First-principles data

DFT (r2SCAN) predicts that monoclinic Cd2AlTaO6 in P2_1/c, no. 14 has a magnetic moment per atom of 0.00 Bohr magnetons per atom.
r2SCAN+rVV10 gives trigonal Pb2TeO6 in P312, no. 149 a magnetic moment per atom of 0.00 Bohr magnetons per atom.
r2SCAN+rVV10 gives hexagonal Cs2Ga7Te in P6_3mc, no. 186 a magnetic moment per atom of 0.00 Bohr magnetons per atom.
DFT (r2SCAN) gives tetragonal TaMnGa6 in P4/mmm, no. 123 a magnetic moment per atom of 0.00 Bohr magnetons per atom.
r2SCAN+D4 predicts that monoclinic Lu2S3 in C2/m, no. 12 has a magnetic moment per atom of 0.00 Bohr magnetons per atom.
DFT (r2SCAN) gives trigonal Ba2(SO4)2·H2O in P3_121, no. 152 a magnetic moment per atom of 0.00 Bohr magnetons per atom.
DFT (r2SCAN) predicts that triclinic TlY2BiO7 in P-1, no. 2 has a magnetic moment per atom of 0.00 Bohr magnetons per atom.
DFT (PBEsol) predicts that karrooite (MgTi2O5) has a magnetic moment per atom of 0.00 Bohr magnetons per atom.
r2SCAN+rVV10 gives monoclinic MoReON3H2 in Pm, no. 6 a magnetic moment per atom of 0.00 Bohr magnetons per atom.
r2SCAN+rVV10 predicts that Tl4Au6Se5 in P31m has a magnetic moment per atom of 0.00 Bohr magnetons per atom.
hybrid DFT (HSE06) predicts that cubic Mg3MoN4 in I-43m, no. 217 has a magnetic moment per atom of 0.00 Bohr magnetons per atom.
r2SCAN+rVV10 predicts that monoclinic Mg10Sb2Te7 in C2, no. 5 has a magnetic moment per atom of 0.00 Bohr magnetons per atom.
HSE06+D3 gives NaInS2 in R-3m a magnetic moment per atom of 0.00 Bohr magnetons per atom.
DFT (r2SCAN) gives tetragonal Mg2RuO4 in P4_122, no. 91 a magnetic moment per atom of 0.00 Bohr magnetons per atom.
r2SCAN+rVV10 gives orthorhombic Be2SnSiP4 in Pmn2_1, no. 31 a magnetic moment per atom of 0.00 Bohr magnetons per atom.
DFT (r2SCAN) predicts that triclinic LaIrO5 in P-1, no. 2 (remark: the magnetic order is undecided) has a magnetic moment per atom of 0.00 Bohr magnetons per atom.